HSE06 ΔSCF on r2SCAN+rVV10 geometries run on F/AlN(0001) at θ = 0.75 F per surface Al, surface Al atom (bonded to 3 N, and to C of the adsorbate; 1.8 Å below the adsorbate-free surface's top heavy atom; one of 2 alike) beside intact adsorbed SiMe3Cl, coverage 1.00 per nm² (remark: its lab check passed, but had no case like this; the slab has an unscreened polarization field; the slab's own field lowers the top's lines by roughly 0.55 eV against the substrate's; its calibration, in a metal, may not carry over; at best metastable, as a reacted form is lower; a bond of the surface opens) finished: Al 2p3/2 core ionization energy (relative to the vacuum level of the surface with no adsorbate, calibrated using one experimental peak) = 80.77 eV
RPBE ΔSCF on r2SCAN+rVV10 geometries run on pristine Al(111), surface Al atom (bonded to 9 Al, and to O of the adsorbate; 0.3 Å above the adsorbate-free surface's top heavy atom) beside intact adsorbed iPrOH, coverage 0.91 per nm² (remark: its lab check passed, but had no case like this) finished: Al 2p3/2 core-level binding energy relative to E_F (calibrated against one experimental peak) = 73.22 eV, Al 2p3/2 chemical shift referenced to the substrate's own Al 2p3/2 line = 0.57 eV
PBEsol ΔSCF on r2SCAN+rVV10 geometries run on amorphous Al2O3 with 7.2 OH per nm², surface Al atom (bonded to 3 O, and to O of the adsorbate; 1.5 Å below the adsorbate-free surface's top heavy atom) beside intact adsorbed Ti(OiPr)4, coverage 0.45 per nm² (remark: its lab check passed, but had no case like this; one small patch, and a learned potential made the glass; the surface is metastable, as it has a lower form; its calibration, in a metal, may not carry over; a bond of the surface opens) finished: Al 2p3/2 core ionization energy (relative to the vacuum level of the surface with no adsorbate, calibrated using one experimental peak) = 79.31 eV
HSE06 ΔSCF on r2SCAN+rVV10 geometries run on clean m-HfO₂(-111), Al atom (bonded to 3 C, and to O of the surface) of intact adsorbed AlMe3, coverage 0.76 per nm² (remark: its lab check passed, but had no case like this; its calibration, in a metal, may not carry over) finished: Al 2p3/2 core ionization energy (relative to the vacuum level of the surface with no adsorbate, calibrated using one experimental peak) = 77.44 eV